Simulation summary

Calculations on the Sb(Te) defect (site 1 of 2) in W₄S₃Se₃Te₂ in P3m1 (1 in every 6 substituted) with r2SCANh yield a calculated E_LUMO − E_HOMO of 0.164 eV and a largest single-site spin moment (m_max) of 0.111 μ_B.
With HSE06@PBE, we obtain for the neutral V(Sn) defect in SnSi₂O₆ in C2 (36 atoms/cell) a calculated E_LUMO − E_HOMO of 2.697 eV, a total spin magnetic moment of the cell of 4 μ_B and a largest single-site spin moment (m_max) of 0.482 μ_B.
With LDA, we obtain for In₂Ga₄Sb₃As₃ in P3m1 a calculated E_LUMO − E_HOMO of 0.000 eV.
Calculations on the In(Ca) defect (10-fold site) in Ca₃SiO in Imma (In doping level: 16.7%) with PBEsol yield a calculated E_LUMO − E_HOMO of 0.000 eV.
With B3LYP, we obtain for the Al(Si) defect (site 1 of 2) in MgSiO₃ in Imm2 (Al doping level: 16.7%) a calculated E_LUMO − E_HOMO of 0.000 eV.
Calculations on the Pb(In) defect in InGaSe₂ in P3̄m1 (doped with 25% lead and biaxially strained by -1.2% in the (0001) plane) with PBE+D3(BJ) yield a calculated E_LUMO − E_HOMO of 0.000 eV.
With rev-vdW-DF2, we obtain for the Br(S) defect in Pb₂SSe in P4/mmm (1 in every 8 substituted) a calculated E_LUMO − E_HOMO of 0.000 eV.
Calculations on the In(Ga) defect in zinc-blende GaSb in F4̄3m (1 in every 16 substituted) with PBEsol yield a calculated E_LUMO − E_HOMO of 0.000 eV.
Calculations on the neutral Snᵢ defect in Pb₂TiSnO₆ in I4mm (30 atoms/cell) with PBE yield a calculated E_LUMO − E_HOMO of 0.000 eV.
With BLYP, we obtain for Rb₂ZnNiCl₆ in P3̄ a calculated E_LUMO − E_HOMO of 1.339 eV.
Calculations on As substituting for Ge (next to 3 Ge and 1 Si) in SiGe in P21/m (under +2% of biaxial strain in the (001) plane ({110} on the underlying cubic axes), 1 in 16) with PBEsol yield a calculated E_LUMO − E_HOMO of 0.000 eV.
With PBEsol, we obtain for the S(As) defect (site 2 of 2) in In₄PAs₃ in Pmm2 (doped with 16.7% sulfur and biaxially strained by +3.6% in the (001) plane) a calculated E_LUMO − E_HOMO of 0.000 eV.
Calculations on the neutral V(Te) defect in Sn₃SeTe₂ in P3̄m1 (24 atoms/cell) with PBE yield a calculated E_LUMO − E_HOMO of 0.000 eV.
Calculations on the neutral Gaᵢ defect in ScInGaN₃ in P3m1 (24 atoms/cell) with r²SCAN yield a calculated E_LUMO − E_HOMO of 0.000 eV.
With PBE, we obtain for the Bi(Ge) defect (site 1 of 3) in Ge₃SiO₈ in P2 (1 in every 6 substituted) a calculated E_LUMO − E_HOMO of 0.000 eV.
With rev-vdW-DF2, we obtain for the neutral Wᵢ defect in W₂SeTe₃ in P3m1 (24 atoms/cell) a calculated E_LUMO − E_HOMO of 0.000 eV.
Calculations on GaAl₂AsSb₂ in P3m1 with PBE yield a calculated E_LUMO − E_HOMO of 0.064 eV.
Calculations on 4H-Ge (with -3% equibiaxial strain applied parallel to (0001)) with PBEsol yield a calculated E_LUMO − E_HOMO of 0.000 eV.
Calculations on the Ge(P) defect in wurtzite InP (Ge doping level: 5.56%) with HSE06 (remark: doubtful: the step to a band edge, which was taken from another method's bands, may not hold here) yield a calculated E_LUMO − E_HOMO of 0.000 eV.
With PBEsol+D3(BJ), we obtain for the Pb(B) defect (site 3 of 3) in GaB₅As₆ in Pmm2 (1 in every 10 substituted) a calculated E_LUMO − E_HOMO of 0.000 eV.
With LDA, we obtain for the In(Si) defect (next to 4 Si) in SnCSi₆ in P4̄2m (In doping level: 8.33%) a calculated E_LUMO − E_HOMO of 0.000 eV.
Calculations on the neutral Al(As) defect in B3 AlAs (54 atoms/cell) with r2SCAN0 yield a calculated E_LUMO − E_HOMO of 1.057 eV and a largest single-site spin moment (m_max) of 0.187 μ_B.
With HSE06@PBE, we obtain for the O(F) defect (4-fold site) in MgCdF₄ in Cmmm (biaxial ε∥ = +1.5% on (010) ≡ {110}_tet, 12.5% O) a calculated E_LUMO − E_HOMO of 3.420 eV, a total spin magnetic moment of the cell of 1 μ_B and a largest single-site spin moment (m_max) of 0.523 μ_B.
Calculations on the Al(Si) defect in BC8 Si (1 in every 32 substituted) with PBE yield a calculated E_LUMO − E_HOMO of 0.000 eV.